Calculated properties

CaCl8Fe2Na (P-1, No. 2) was studied in HSE06, where its maximum magnitude of the atomic-sphere moment μ(Fe) equals 3.73 μB and its maximum magnitude of the atomic-sphere moment μ(Cl) equals 0.13 μB.